Computed values

Task: estimate the DFT-r2SCAN result for the point defect Ti_Hf× in orthorhombic TiHfSi₄ [No. 38] (30 atoms/cell).
Answer: density of states within about 0.4 eV of the Fermi energy 0.254 states/eV per atom

Task: estimate the DFT-r2SCAN result for a neutral O interstitial in YHg [Pm-3m] (32-atom cell).
Answer: density of states within about 0.4 eV of the Fermi energy 0.692 states/eV per atom

Q: What does DFT-r2SCAN give for orthorhombic In₃Au₂Pd [No. 65]?
A: The density of states within about 0.4 eV of the Fermi energy is 0.347 states/eV per atom.

Task: estimate the DFT-r2SCAN result for a neutral Al vacancy in InAlAsSb [R3m] (28-atom cell).
Answer: density of states within about 0.4 eV of the Fermi energy 0.352 states/eV per atom

Task: estimate the DFT-r2SCAN result for rhombohedral MoTiC₂ [No. 166].
Answer: density of states within about 0.4 eV of the Fermi energy 0.332 states/eV per atom

Q: What does WC give for the point defect Ge_Al in fluorite-type CuAl₂ (x_Ge = 6.25%)?
A: The density of states within about 0.4 eV of the Fermi energy is 0.282 states/eV per atom.

Q: What does DFT-PBE give for a neutral La vacancy in rock-salt LaSe [Fm-3m] (32-atom cell)?
A: The density of states within about 0.4 eV of the Fermi energy is 0.570 states/eV per atom.

Q: What does rSCAN give for the point defect S_P in trigonal Al₂Ga₂N₃P [No. 156] (1/4 substitution)?
A: The density of states within about 0.4 eV of the Fermi energy is 0.099 states/eV per atom.

Q: What does DFT-PBEsol give for the point defect Zn_Al in CsCl-type AlFe (1/16 substitution)?
A: The density of states within about 0.4 eV of the Fermi energy is 1.100 states/eV per atom, the spin polarization near the Fermi level is -58.68 %, the net spin magnetisation per cell is 11.78 μ_B and the largest single-site spin moment (m_max) is 1.193 μ_B.

Q: What does DFT-r2SCAN give for cubic Sn₄Cu₃O₁₂ [No. 204]?
A: The density of states within about 0.4 eV of the Fermi energy is 0.228 states/eV per atom, the spin polarization near the Fermi level is 88.90 % and the largest single-site spin moment (m_max) is 0.227 μ_B.

Task: estimate the GFN1-xTB (tight binding) result for the point defect V_C× (site 2 of 2) in trigonal CSi₂ [No. 156] (24 atoms/cell).
Answer: density of states within about 0.4 eV of the Fermi energy 0.164 states/eV per atom

Task: estimate the GFN1-xTB (tight binding) result for monoclinic Si₁₁C [No. 8].
Answer: density of states within about 0.4 eV of the Fermi energy 0.109 states/eV per atom

Task: estimate the DFT-PBE result for the point defect Ru_Cu× (next to 2 Cu and 6 Ru) in rhombohedral Al₂Cu₃Ru₃ [No. 166] (32 atoms/cell).
Answer: density of states within about 0.4 eV of the Fermi energy 0.701 states/eV per atom

Q: What does DFT (LDA) give for Fe2P-type Pt₂Ge [No. 189]?
A: The density of states within about 0.4 eV of the Fermi energy is 0.237 states/eV per atom.

Task: estimate the rev-vdW-DF2 result for Bi substituting for Te (site 2 of 4) in TiPtSe2Te2 [P3m1] (25% Bi).
Answer: density of states within about 0.4 eV of the Fermi energy 0.460 states/eV per atom

Task: estimate the DFT-PBE result for the point defect Bi_Sb in cubic Ti₃Sb (1/8 substitution).
Answer: density of states within about 0.4 eV of the Fermi energy 1.512 states/eV per atom

Task: estimate the DFT-r2SCAN result for monoclinic In₉Al₃S₁₄ [No. 6].
Answer: density of states within about 0.4 eV of the Fermi energy 0.155 states/eV per atom

Task: estimate the r²SCAN+SOC result for the point defect Al_Ge (site 3 of 3) in monoclinic Ni₄SiGe₃ [No. 6] (x_Al = 16.7%).
Answer: density of states within about 0.4 eV of the Fermi energy 0.281 states/eV per atom

Task: estimate the DFT-r2SCAN result for Ir4Ni4Ge3Si5 [Pm].
Answer: density of states within about 0.4 eV of the Fermi energy 0.301 states/eV per atom

Q: What does rev-vdW-DF2 give for the point defect Se_N (site 2 of 4) in trigonal SbBN₂ [No. 156] (x_Se = 6.25%)?
A: The density of states within about 0.4 eV of the Fermi energy is 0.197 states/eV per atom.

Q: What does PBEsol+D3(BJ) give for monoclinic SnGe₂Si₇C₂ [No. 8]?
A: The density of states within about 0.4 eV of the Fermi energy is 0.121 states/eV per atom.

Task: estimate the MS2 result for Ti4AlSi3 [Pm].
Answer: density of states within about 0.4 eV of the Fermi energy 0.492 states/eV per atom

Task: estimate the DFT-r2SCAN result for orthorhombic Ta₃CN₂ [No. 38].
Answer: density of states within about 0.4 eV of the Fermi energy 0.225 states/eV per atom

Task: estimate the vdW-DF-C09 result for Au substituting for Cu in Mg3CuO4 [Pm-3m] (1 in 4).
Answer: density of states within about 0.4 eV of the Fermi energy 0.144 states/eV per atom